DFT results

| formula | system | method | remark | momentum transfer cross-section σmt at a collision energy of 100 eV [Å²] | momentum transfer cross-section σmt at a collision energy of 300 eV [Å²] | momentum transfer cross-section σmt at a collision energy of 1000 eV [Å²] | momentum transfer cross-section σmt at a collision energy of 3000 eV [Å²] |
|---|---|---|---|---|---|---|---|
| isolated neutral Ti–Tc diatomic system | classical trajectories on the repulsive branch of the lowest potential curve found, at the stated c.m. energy | scalar-relativistic CCSD(T) | not checked against measurements; less sure, as one determinant describes the pair poorly | 3.57 | 2.35 | 1.33 | 0.676 |
| isolated neutral Al–Cr diatomic system | classical trajectories on the repulsive branch of the lowest potential curve found, at the stated c.m. energy | scalar-relativistic PBE0 | not checked against measurements | 3.04 | 1.74 | 0.781 | 0.353 |
| isolated neutral P–Ga diatomic system | classical trajectories on the repulsive branch of the lowest potential curve found, at the stated c.m. energy | scalar-relativistic LDA | not checked against measurements | 3.06 | 1.81 | 0.946 | 0.444 |
| isolated neutral Cu–Os diatomic system | classical trajectories on the repulsive branch of the lowest potential curve found, at the stated c.m. energy | scalar-relativistic ωB97M-V | not checked against measurements | 4.23 | 2.75 | 1.60 | 0.908 |
| pair of neutral Ne atoms in vacuum | classical trajectories on the repulsive branch of the lowest potential curve found, at the stated c.m. energy | scalar-relativistic PBE0 | the same calculation in r2SCAN missed its lab check on noble gases' repulsion below 80 eV | 2.03 | 0.952 | 0.411 | 0.158 |
| isolated neutral Ta–Ir diatomic system | classical trajectories on the repulsive branch of the lowest potential curve found, at the stated c.m. energy | scalar-relativistic ωB97M-V | not checked against measurements | 5.06 | 3.50 | 2.15 | 1.28 |
| isolated neutral Cr–As diatomic system | classical trajectories on the repulsive branch of the lowest potential curve found, at the stated c.m. energy | scalar-relativistic ωB97M-V | not checked against measurements | 3.76 | 2.30 | 1.17 | 0.590 |
| isolated neutral Se–I diatomic system | classical trajectories on the repulsive branch of the lowest potential curve found, at the stated c.m. energy | scalar-relativistic ωB97M-V | not checked against measurements | 5.20 | 3.22 | 1.77 | 0.924 |